* magnesia (MgO) (space group P6₃mc), (11-20) surface, 6.5 Å thick layer: vdW-DF (remark: doubtful: it includes the strain energy of another functional's geometry) surface energy 1.5 J/m² [expt.: MgO (Fm-3m): mean surface energy = 1 J/m² (298 K, in vacuum)]
* intermetallic Au₄Cu₄In (space group I4/m), (100) surface, 4.0 Å thick layer: HISS (remark: doubtful: it includes the strain energy of another functional's geometry) surface energy 1.2 J/m²
* cesium ytterbium chloride Cs₂YbCl₄ (space group I4/mmm), (100) surface, 10.6 Å thick layer: r2SCAN+SOC (remark: doubtful: it includes the strain energy of another functional's geometry) surface energy 0.2 J/m²
* lanthanum molybdenum carbide La₂Mo₂C₃ (space group C2/m), (010) surface, 6.9 Å thick layer: PBEsol surface energy 1.8 J/m²
* Cs₃Cl₂Br (space group P-3m1), (11-20) surface, 12.4 Å thick layer: PBEsol+D3(BJ) surface energy 0.4 J/m²
* Ba2CaAg2S4 (space group C2/m), (010) surface, 4.0 Å film: SOGGA (remark: doubtful: it includes the strain energy of another functional's geometry) surface energy 0.5 J/m²
* aluminum silicide Al₈Si (space group I4/mmm), (101) surface, 7.2 Å thick layer: r2SCAN surface energy 1.1 J/m²
* FeCo2Pt5Ni2 (space group P4/mmm), (110) surface, 7.6 Å film: PBEsol surface energy 2.5 J/m²
* intermetallic Ti₅Co₄Al (space group P4/mmm), (101) surface, 5.7 Å thick layer: PBEsol surface energy 2.5 J/m²
* AgSn2Bi (space group Cmcm), (001) surface, 12.8 Å film: HSE06 (remark: doubtful: it includes the strain energy of another functional's geometry) surface energy 0.6 J/m²
* nickel disulphide (NiS₂) (space group Pnnm), (100) surface, 9.0 Å thick layer: PET-OMat-S (machine-learned potential) surface energy 0.5 J/m²
* Ti2GeN (space group R-3m), (11-20) surface, 7.5 Å film: PET-OMat-S (machine-learned potential) surface energy 1.8 J/m²
* intermetallic Fe₇Ni₂ (space group P-3m1), (0001) surface, 14.6 Å thick layer: r2SCAN surface energy 2.9 J/m²
* intermetallic Ir₃InAl₂ (space group P4/mmm), (110) surface, 10.5 Å thick layer: MS1 (remark: doubtful: it includes the strain energy of another functional's geometry) surface energy 2.1 J/m²
* copper zirconium sulfide Cu₄ZrS₄ (space group I-42m), (001) surface, 16.0 Å thick layer: MS0 (remark: doubtful: it includes the strain energy of another functional's geometry) surface energy 0.2 J/m²
* intermetallic Nb₃W (space group R-3m), (0001) surface, 4.6 Å thick layer: HISS (remark: doubtful: it includes the strain energy of another functional's geometry) surface energy 3.0 J/m²
* BeZnGe₂As₄ (space group I-4), (100) surface, 11.0 Å thick layer: r2SCAN surface energy 1.1 J/m²
* nickel gallium arsenide Ni₇GaAs₂ (space group I4/mmm), (100) surface, 5.4 Å thick layer: BEEF-vdW (remark: doubtful: it includes the strain energy of another functional's geometry) surface energy 1.5 J/m²
* intermetallic NbV₄W₅ (space group P4/mmm), (110) surface, 8.7 Å thick layer: PBEsol surface energy 3.1 J/m²
* Rb2PdF3Br (space group Amm2), (110) surface, 7.2 Å film: r2SCAN (remark: doubtful: the cells may differ in a second way, such as a distortion that only some of them made, so their differences needn't come from the stated change) surface energy 0.2 J/m²
* gamma′-trinickel aluminide (space group Pm-3m), (311) surface, 6.4 Å thick layer: HSEsol (remark: doubtful: it includes the strain energy of another functional's geometry) surface energy 2.5 J/m²
* titanium(II) telluride (TiTe) (space group Pnma), (110) surface, 9.7 Å thick layer: r2SCAN surface energy 1.1 J/m²
* intermetallic ZrAg₄ (space group Immm), (001) surface, 21.8 Å thick layer: PBEsol surface energy 1.1 J/m²
* scandium niobium phosphide ScNbP (space group Pnma), (110) surface, 9.4 Å thick layer: optPBE-vdW (remark: doubtful: it includes the strain energy of another functional's geometry) surface energy 2.0 J/m²